Calculated properties

GGA-PBE gives rhombohedral PtRhCu2 (R3m, No. 160) a density of states within about 0.2 eV of the Fermi level of 1.054 states/eV per atom and a mean Fermi velocity of 3.401 10⁵ m/s.